| Compound | Space group | System | Theory | Result |
|---|---|---|---|---|
| tetragonal Hf5Os6Ga2 | I4/mmm, tetragonal | dilute Cu solute | PBEsol | heat of solution of Cu 0.89 eV; heat of solution of Cu at saturation 0.93 eV; change of volume by one atom of Cu -2.2 Å³; excess of the heat at saturation over that from the element 0.04 eV |
| tetragonal V5B6 | I41/amd, tetragonal | dilute Cu solute | r2SCAN | heat of solution of Cu 2.02 eV; heat of solution of Cu at saturation 2.02 eV; change of volume by one atom of Cu 0.2 Å³ |
| Ti4N3 | I4132 | dilute Cu solute | r2SCAN | heat of solution of Cu 2.76 eV; heat of solution of Cu at saturation 2.79 eV; change of volume by one atom of Cu -0.3 Å³; excess of the heat at saturation over that from the element 0.02 eV |
| orthorhombic FeCo2B | Pnma, orthorhombic | dilute Cu solute | r2SCAN | heat of solution of Cu 0.30 eV; heat of solution of Cu at saturation 0.30 eV; change of volume by one atom of Cu -0.3 Å³; excess of the heat at saturation over that from the element 0.00 eV |